Y-Mn-Al compound YMn3Al9 (C2/m); r²SCAN; incompressibility: 93 GPa
Zr-Pt-In compound ZrPtIn (P-62c); r²SCAN; interband part of Im ε(ω) at a photon energy of 3 eV: 15; interband part of Im ε(ω) at a photon energy of 5 eV: 12
sodium lithium calcium chloride (Na2LiCaCl5) (Cmc21); r2SCAN with spin–orbit coupling; VB spin splitting: 0.00 meV; spin splitting of the conduction band: 0.00 meV
rhodium sulfide (Rh3S4) (Fd-3m); r²SCAN; nearest-neighbour bond length d(Rh–S): 2.27 Å
Y-Rh-Ir compound Y4RhIr2 (R-3m); r²SCAN; elastic shear modulus: 40.8 GPa; Young's modulus E: 108 GPa; Poisson ratio (ν): 0.33; density: 8.92 g/cm^3; bulk modulus under hydrostatic loading: 105 GPa; universal elastic anisotropy index: 1.1
EuY3(PO4)4 (Cm); r2SCAN shifted to the HSE06 gap; E_onset (direct absorption, α = 1/μm): 3.56 eV; theoretical blueshift of the absorption onset from the bandgap: 0.00 eV; E_onset (direct absorption, α = 10/μm): 9.52 eV; direct optical absorption coefficient α at λ = 589 nm: 0.00 per μm; η_max of an ideal 0.5 μm thick solar cell (direct transitions only): 0.9 %
Ba2TiNbS6 (R-3m); r²SCAN; E_form: -1.83 eV atom⁻¹
EuCu3Fe4O12 (Im-3); r2SCAN+U; C11: 330 GPa; C12: 144 GPa; C44: 101 GPa
Nb-Fe-Ru-Sn compound NbFeRuSn (F-43m); r²SCAN; volume: 15.6 Å³ per atom
rubidium thallium telluride (Rb3TlTe4) (Immm); r2SCAN+rVV10; EFG tensor eigenvalue Vzz for Tl: 33.5 ×10²¹ V/m²; thallium electric field gradient (EFG) asymmetry parameter: 0.04; EFG tensor eigenvalue Vzz for Te: 78.7 ×10²¹ V/m²; tellurium electric field gradient (EFG) asymmetry parameter: 0.13
silver nickel fluoride (Ag2NiF8) (P21/c); r2SCAN+U; C44: 19.2 GPa; C55: 43.6 GPa; C66: 7.2 GPa; C15: 0.9 GPa; C25: -0.5 GPa; C35: 17.2 GPa
CmIrH6 (R-3m); r²SCAN; E_form: -0.50 eV atom⁻¹
potassium thallium fluoride (KTl2F8) (C2/m); r²SCAN; EFG tensor eigenvalue Vzz for K: 0.78 ×10²¹ V/m²; potassium electric field gradient (EFG) asymmetry parameter: 0.94; magnitude of the K quadrupole coupling constant: 1.14 MHz; highest ν_NQR(K): 0.649 MHz; EFG tensor eigenvalue Vzz for Tl: -16.9 ×10²¹ V/m²; thallium electric field gradient (EFG) asymmetry parameter: 0.61
V(PO4)F (P-1); r2SCAN+U; effective DOS Nv (T = 300 K): 6e+20 cm⁻³; valence-band separation Ev1 − Ev2 within the VBM spin channel: 0.27 eV; absolute energy difference between the majority- and minority-spin VBMs: 0.90 eV
Ag-Ga-Sn compound AgGaSn2 (P4/mmm); r²SCAN; wavelength of the reflectance dip: 650 nm; reflectivity at the bottom of the spectral dip: 80 %
MgMnInO4 (P4122); r2SCAN+U; largest on-site spin moment (sphere-integrated): 3.39 μ_B; stabilization energy of the best altermagnetic state over the best competing magnetic state: -2.8 meV per magnetic atom
sodium gallium molybdenum oxide (NaGaMo2O8) (C2/c); r²SCAN; distance to the convex hull: 1 meV/atom; cohesive energy Ec: 5.30 eV atom⁻¹; density: 3.95 g/cm^3
Y5AuGa4 (P4/mmm); r²SCAN; small-sphere absorption in water over the 400–700 nm range: 14 μm²/μm³; small-sphere absorption in water over the 700–1350 nm range: 3.8 μm²/μm³
Sr-Mg-Ag compound SrMgAg4 (F-43m); r²SCAN; reflectance at 450 nm: 51 %; reflectance at 550 nm: 74 %; reflectance at 633 nm: 77 %; reflectance at 650 nm: 77 %
Zr-Ti-Ir compound Zr3Ti2Ir3 (P63/mcm); r²SCAN; (ρλ)_max (worst transport axis): 28.2 ×10⁻¹⁶ Ω m²
Cs2NaBP2 (C2/m); r2SCAN+rVV10; electron DOS mass mde: 0.97 m_0; conduction-band effective DOS at 300 K: 2.4e+19 cm⁻³; CB1–CB2 separation: 0.57 eV; valence-band hole effective mass: 3.1 m_0; density-of-states mass md* for holes: 3.6 m_0; effective DOS Nv (T = 300 K): 1.7e+20 cm⁻³
Sc-Hf-Nb compound ScHfNb (P4/nmm); r²SCAN; bare conduction-electron plasma energy Ep: 4.05 eV; lowest bare plasma energy over all polarisations: 1.97 eV; energy of the lowest-lying plasmon: 12.73 eV; LSPR quality factor −ε′/ε″ (λ = 633 nm): 0.30; solar-weighted absorptance of an optically thick sample: 39 %; VLT (10 nm film): 31 %
Mg-In-Sn compound Mg15In4Sn (P4/mmm); r²SCAN; E_form: -0.12 eV atom⁻¹
lanthanum rhodium zinc silicide (La2Rh3ZnSi4) (P-4m2); r²SCAN; bare conduction-electron plasma energy Ep: 4.03 eV; lowest bare plasma energy over all polarisations: 2.50 eV; energy of the lowest-lying plasmon: 15.50 eV; LSPR quality factor −ε′/ε″ (λ = 633 nm): 0.22; solar-weighted absorptance of an optically thick sample: 41 %; VLT (10 nm film): 34 %